{"compound": "Cd3 Hg1 S2 Se2", "space_group": "#156", "method": "Stillinger-Weber (force field)", "volume [Å³ per atom]": 26.3}